Calculated properties

Si(001) with an overlayer of Si$_4$O$_5$N$_2$, Si atom (bonded to 2 O at 1.62 to 1.66 Å and 2 Si at 2.38 to 2.50 Å; 0.5 Å into the Si from the interface) in a stack by r2SCAN ΔSCF on HSE06 geometries (remark: atoms' shifts narrowly missed their lab check; one small model of the interface; the frozen core made Si's shifts 12% too large in test molecules) => E$_B$ − ⟨E$_B$⟩ for Si 2p (average taken inside the Si layer) 2.23 eV